Compound & Symmetry & System & Theory & Remark & Result \\
\hline
orthorhombic SiP & #36 & - & r2SCAN and r2SCAN+rVV10 & signs depend on the cell's orientation & Pockels tensor component r42 (electronic part) 0.23 pm/V; Pockels tensor component r23 (electronic part) 0.17 pm/V; Pockels tensor component r51 (electronic part) 0.18 pm/V; Pockels tensor component r13 (electronic part) 0.13 pm/V; Pockels tensor component r33 (electronic part) -0.01 pm/V \\
monoclinic YSc5N6 & #12 & positive charge carriers (holes) & r2SCAN with spin–orbit coupling & The undoped crystal's own electrons and holes change the coefficient by 10 μV/K or more up to 10¹⁹ per cm³ at 600 K and up to 10²⁰ at 900 K, and the second set's often at heavier doping and lower temperature too. Those values, of which some even have their sign reversed, hang on the gap, and on giving electrons and holes the same relaxation time. r2SCAN usually makes a gap too narrow. HSE06 gives these bands a gap of 0.94 eV & Seebeck coefficient at 900 K and a carrier concentration of 1e+18 cm⁻³ -83 μV/K; Seebeck coefficient at 900 K and a carrier concentration of 1e+19 cm⁻³ 71 μV/K; Seebeck coefficient at 900 K and a carrier concentration of 1e+20 cm⁻³ 247 μV/K; Seebeck coefficient at 900 K and a carrier concentration of 1e+21 cm⁻³ 103 μV/K \\